tetragonal Ca$_2$YbCu$_2$O$_4$Cl$_2$ (#139) was studied in r2SCAN+U, where its EFG V$_{zz}$ (Cl) equals -0.65 ×10²¹ V/m², its η$_Q$(Cl) equals 0.05, its absolute value of eQV_zz/h at the chlorine nucleus equals 1.29 MHz and its highest pure quadrupole resonance frequency of chlorine equals 0.643 MHz.

monoclinic C$_{14}$H$_{14}$Br$_2$NbO$_4$ (#15) was studied in r2SCAN+rVV10, where its EFG V$_{zz}$ (Nb) equals 6.90 ×10²¹ V/m², its η$_Q$(Nb) equals 0.39, its absolute value of eQV_zz/h at the niobium nucleus equals 53.4 MHz, its highest pure quadrupole resonance frequency of niobium equals 8.78 MHz, its EFG V$_{zz}$ (Br) equals 29.2 ×10²¹ V/m² and its η$_Q$(Br) equals 0.19.

monoclinic bismuth ruthenium oxide (BiRuO$_4$) (#14) was studied in DFT-r2SCAN, where its EFG V$_{zz}$ (Bi) equals -17.3 ×10²¹ V/m², its η$_Q$(Bi) equals 0.57, its absolute value of eQV_zz/h at the bismuth nucleus equals 176 MHz, its highest pure quadrupole resonance frequency of bismuth equals 28.6 MHz, its EFG V$_{zz}$ (Ru) equals 3.99 ×10²¹ V/m² and its η$_Q$(Ru) equals 0.81.

Within DFT-r2SCAN, Rb2Li2PbO4 (C2/m) is found to have an EFG V$_{zz}$ (Rb) of -5.60 ×10²¹ V/m², a η$_Q$(Rb) of 0.13, an absolute value of eQV_zz/h at the rubidium nucleus of 18.1 MHz, a highest pure quadrupole resonance frequency of rubidium of 9.07 MHz, an EFG V$_{zz}$ (Li) of -0.145 ×10²¹ V/m² and a η$_Q$(Li) of 0.45.